At the r²SCAN level, Ba2Sr2Y2Cu6O13 in Fmm2 shows a stiffness coefficient c11 of 251 GPa, a stiffness coefficient c12 of 110 GPa, a stiffness coefficient c13 of 57.9 GPa, a stiffness coefficient c22 of 234 GPa, a stiffness coefficient c23 of 54.3 GPa and a stiffness coefficient c33 of 147 GPa.

At the r²SCAN level, YAuZn in P6₃/mmc shows an absorptive part of the interband relative permittivity at 3 eV of 5.8 and an absorptive part of the interband relative permittivity at 5 eV of 7.1.

At the r²SCAN level, Cu₄CoGe₂S₇ in C2 shows an electron effective mass along the b axis of 1.5 m_e, an electron effective mass m_e* at 9° to [101] of 2.0 m_e and an electron effective mass m_e* at 10° to [101̄] of 4.0 m_e.

At the r2SCAN+U level, CaCu₃Ga₂Nb₂O₁₂ in Pn3̄ shows an average volume per atom of 10.4 A^3/atom.